DFT results

Compound  Space group  Case  Theory  Remark  Isotropic ¹⁷⁷Hf hyperfine coupling a [MHz]  Axial ¹⁷⁷Hf hyperfine coupling b (A∥ = a + 2b) [MHz]
monoclinic HfO2  P21/c  interstitial Mo, charge -3, spin 1/2, about C1 symmetry, nucleus: Hf with 7 O at 2.10 to 2.28 Å and 1 Mo at 2.55 Å, 2.55 Å from the atom with the most spin  r2SCAN on HSE06 geometries  hardly checked against measurements for such a metal; this charge is never the stable one; the orbital term is left out, and may be large; the isotropic part lacks core polarization  38.2  5.65